Calculated properties

Rh diffusion in bulk hcp Ru by r²SCAN (remark: this method missed its lab check) => migration barrier of the pair of substitutional Rh and a vacancy on Ru sites 2.40 eV